Simulation summary

[rVV10] C12H10CuN12 in P-1, no. 2: formation energy = 0.0 eV per atom
[hybrid DFT (HSE06)] Au3BiTe4 in C2/m, no. 12 (remark: doubtful: it includes the strain energy of another functional's geometry): formation energy = -0.1 eV per atom
[DFT (r2SCAN)] CsRbP2O5 in P1, no. 1 (remark: doubtful: it includes the strain energy of another functional's geometry): formation energy = -2.1 eV per atom
[DFT (LDA)] Ta5W4Ru in P4/mmm, no. 123 (remark: doubtful: it includes the strain energy of another functional's geometry): formation energy = -0.2 eV per atom
[DFT-PBEsol] Be2Zn3S5 in R3m, no. 160: formation energy = -0.9 eV per atom
[DFT-PBEsol] Y3PS2 in C2/m, no. 12, C2/m order: formation energy = -2.0 eV per atom
[hybrid DFT (HSE06)] Co4Cu in R-3m (remark: doubtful: it includes the strain energy of another functional's geometry): formation energy = 0.0 eV per atom
[hybrid DFT (HSE06)] Zn2SnGeP4 in P1, no. 1: formation energy = -0.3 eV per atom
[AM05] Si3C2Ge in C222, no. 21 (remark: doubtful: it includes the strain energy of another functional's geometry): formation energy = 0.2 eV per atom
[DFT-PBEsol] HgScAu in Cmcm, no. 63: formation energy = -0.6 eV per atom
[PBEsol+SOC] Lu6P2SbAs3 in Cm (remark: doubtful: it includes the strain energy of another functional's geometry): formation energy = -1.4 eV per atom
[vdW-DF-cx] MoSn3S4Se4 in Pm, no. 6 (remark: doubtful: it includes the strain energy of another functional's geometry): formation energy = -0.5 eV per atom
[SevenNet-l3i5 (machine-learned potential)] Ba2Cu2Cd2Te5 in P1, no. 1, P1 order with 56% unlike pairs: formation energy = -0.8 eV per atom
[DFT (r2SCAN)] Cd4Bi3SbO14 in C2/m, no. 12: formation energy = -1.2 eV per atom
[DFT (LDA)] B5AlN4As2 in R3 (remark: doubtful: it includes the strain energy of another functional's geometry): formation energy = -0.6 eV per atom
[RPA@r2SCAN] TaCo3 in P63/mmc: formation energy = -0.1 eV per atom